Compound & Space group & Case & Functional & Remark & Result \\
\hline
Ti$_3$Cu$_4$ & I4/mmm & +1.2% isotropic strain within the (001) plane & PBEsol & doubtful & average in-plane stress (tensile positive) 2.693 GPa \\
Pb$_3$Sn$_2$S$_2$Te$_3$ & R3m & - & PET-OMat-S (machine-learned potential) & without LO-TO splitting & highest optical phonon frequency at Γ 207 cm-1 \\